DFT results

According to BEEF-vdW, rhombohedral Ag7In6 (R-3m) (remark: doubtful) has a mean density of states in a window of roughly ±0.4 eV centred on EF of 0.347 states/eV per atom. According to DFT (PBEsol), S_C (next to 2 W) in orthorhombic C2WY (Pnma) (1 of 16 replaced) has a mean density of states in a window of roughly ±0.4 eV centred on EF of 0.310 states/eV per atom. At the DFT (PBEsol) level, Ta_Cu in orthorhombic CuO3Sr2 (Immm) (1 of 5 replaced) shows a mean density of states in a window of roughly ±0.4 eV centred on EF of 0.173 states/eV per atom. At the HSE06 hybrid DFT level, neutral Pd_i in cubic Hf2Pd (Fd-3m) (24-atom host supercell) (remark: doubtful: the k-mesh, or the interpolation on it, may be too coarse) shows a mean density of states in a window of roughly ±0.4 eV centred on EF of 0.663 states/eV per atom.